{"compound": "hydroxylated (001) surface of monoclinic HfO2 with 7.6 bridging OH groups per nm²", "system": "Hf atom (bonded to 3 N and 2 C, and to 2 O of the surface) of intact adsorbed HfCp(NMe2)3, coverage 0.95 per nm²", "method": "PBEsol ΔSCF on r²SCAN+rVV10 geometries", "remark": "not checked against measurements; partly dissociated, with a bond stretched by over 18%; at best metastable, as a reacted form is lower; less sure for a transition metal in a compound", "core-level Hf 4f7/2 binding-energy shift (relative to Hf bonded to 3 N and 5 C in gaseous HfCp(NMe2)3) [eV]": 0.19}